La10Bi3Te3 [P-62m] was studied in r²SCAN+rVV10, where its reflectance trough wavelength equals 550 nm and its R at the reflectance dip equals 28 %. Within r2SCAN meta-GGA, SrMg4In8 [I4/mmm] is found to have a reflectance trough wavelength of 660 nm and a R at the reflectance dip of 75 %. Within r2SCAN meta-GGA, Sr2Cu4GaGe3 [P-4m2] is found to have a reflectance trough wavelength of 430 nm and a R at the reflectance dip of 26 %. Within r2SCAN meta-GGA, VCuSb [P4/nmm] is found to have a reflectance trough wavelength of 540 nm and a R at the reflectance dip of 47 %. HoTe3 [Cmcm] was studied in r²SCAN+rVV10, where its reflectance trough wavelength equals 460 nm and its R at the reflectance dip equals 26 %. AgSb [C2/m] was studied in r2SCAN meta-GGA, where its reflectance trough wavelength equals 610 nm and its R at the reflectance dip equals 49 %. Within r2SCAN meta-GGA, Zn3Al2 [R-3m] is found to have a reflectance trough wavelength of 560 nm and a R at the reflectance dip of 78 %. HfRhCuSn [F-43m] was studied in r2SCAN meta-GGA, where its reflectance trough wavelength equals 440 nm and its R at the reflectance dip equals 40 %. Sr2CoAuN [P4/mmm] was studied in r2SCAN meta-GGA, where its reflectance trough wavelength equals 640 nm and its R at the reflectance dip equals 33 %. Sr2Ni5Zn12 [R-3m] was studied in r2SCAN meta-GGA, where its reflectance trough wavelength equals 510 nm and its R at the reflectance dip equals 52 %. Eu2ZnP2 [Cmc2_1] was studied in r2SCAN meta-GGA, where its reflectance trough wavelength equals 720 nm and its R at the reflectance dip equals 25 %. Tm4RhIn [F-43m] was studied in r2SCAN meta-GGA, where its reflectance trough wavelength equals 600 nm and its R at the reflectance dip equals 45 %.